(001) alpha-HgNa surface, 5.3 Å thick film; PBEsol+D3(BJ); N(E) within ~0.2 eV of E$_F$: 0.384 states/eV per atom
(001) Pd$_3$Ti$_2$ surface in Cmcm, 9.1 Å thick film; GGA-PBE; N(E) within ~0.2 eV of E$_F$: 0.908 states/eV per atom
AlRe$_2$Y$_2$Sb in Amm2; r²SCAN; N(E) within ~0.2 eV of E$_F$: 0.628 states/eV per atom
(100) TiLiO$_2$ surface in I4$_1$/amd, 8.1 Å thick film; GGA-PBE; N(E) within ~0.2 eV of E$_F$: 0.272 states/eV per atom
(111) L12 Co$_3$Ta surface, 4.1 Å thick film; GGA-PBEsol; N(E) within ~0.2 eV of E$_F$: 1.910 states/eV per atom
CeTe$_3$ in Cmcm; PBE+D3(BJ) (remark: doubtful); N(E) within ~0.2 eV of E$_F$: 1.637 states/eV per atom
(100) tetragonal Mn2CeGe2 surface in I4/mmm, #139, 3.9 Å slab; GGA-PBEsol (remark: doubtful); N(E) within ~0.2 eV of E$_F$: 1.532 states/eV per atom; DOS spin polarization near E$_F$: -60.07 %; highest spin moment of any atom: 2.472 μ_B
TiSe in Pnma, (001) surface, 9.3 Å film; GGA-PBE; N(E) within ~0.2 eV of E$_F$: 1.396 states/eV per atom
(10$\bar{1}$0) InTl surface in R$\bar{3}$m, 4.0 Å thick film; GGA-PBE (remark: doubtful); N(E) within ~0.2 eV of E$_F$: 0.610 states/eV per atom
1T-CoTe$_2$, ultrathin sheet, number of layers: 2; r²SCAN; N(E) within ~0.2 eV of E$_F$: 0.494 states/eV per atom
Si3C2Ge in Imm2; LDA; N(E) within ~0.2 eV of E$_F$: 0.137 states/eV per atom
(001) RuO$_2$ surface in P4$_2$/mnm, 7.7 Å thick film; LDA; N(E) within ~0.2 eV of E$_F$: 0.506 states/eV per atom